* β-Si3N4 (P6_3/m, #176), substitutional Ti on the Si site next to a Si antisite on the N site, minimum-energy configuration at every charge state: hybrid DFT (HSE06) (remark: not checked against measurements) defect relaxation volume in charge state +1 at E_F = E_VBM 17.9 Å³, defect relaxation volume in charge state +1 at E_F = E_CBM 20.1 Å³, biaxial strain coefficient of the formation energy ((001) plane, tensile strain positive) in charge state +1, Fermi energy at the valence-band maximum -612 meV/%, lowest slope of formation energy vs. tensile strain among defect orientations, uniaxial stress along [100], charge +1, Fermi level at the valence band maximum -309 meV/%, max ∂E_form/∂ε for [100] uniaxial stress, tension positive, maximum taken over orientations, charge state q = +1, ε_F = VBM -81 meV/%